Calculated properties

crystal; system; method; remark; CBM weight on layer 1 from the bottom [%]; CBM weight on layer 2 from the bottom [%]; CBM weight on layer 3 from the bottom [%]; CBM weight on layer 4 from the bottom [%]
AbA/CaC/AbA/BcB-stacked 4-layer WSe2; stacking sequence read from the bottom up, capital letters denote anions; HSE06 on r²SCAN+rVV10 geometries; not checked against measurements; 16; 44; 31; 9
a 4-layer stack of MoS2 in AbA BcB AbA BcB stacking; sites lettered from the bottom, anions in capitals; rev-vdW-DF2 with spin-orbit coupling; not checked against measurements; 15; 29; 42; 14
4-layer WS2 with AbA BcB CbC BcB stacking; stacking sequence read from the bottom up, capital letters denote anions; r²SCAN+rVV10; not checked against measurements; 15; 32; 37; 15
4-layer stack of MoSi2N4 in AbBcBbA BcCaCcB CaAbAaC AbBcBbA stacking; stacking sequence read from the bottom up, capital letters denote anions; r²SCAN+rVV10; not checked against measurements; 0.00; 0.00; 0.00; 100
4-layer stack of BN in Ab Ca Ac Ca stacking; stacking sequence read from the bottom up, capital letters denote anions; r²SCAN+rVV10; not checked against measurements; 13; 35; 39; 12
4-layer stack of H-MoTe2 in AbA BcB CbC AcA stacking; stacking sequence read from the bottom up, capital letters denote anions; rev-vdW-DF2 with spin-orbit coupling; not checked against measurements; 17; 33; 33; 17
4-layer MoSe2 with AbA BcB CaC BcB stacking; stacking sequence read from the bottom up, capital letters denote anions; r²SCAN+rVV10; not checked against measurements; 25; 40; 25; 11